DFT results

Pb$_{3}$I$_{5}$Cl, sheet; HSEsol (remark: doubtful: it includes the strain energy of another functional's geometry); mixing energy relative to isostructural PbI$_{2}$ and PbCl$_{2}$ sheets: 2.347 meV per atom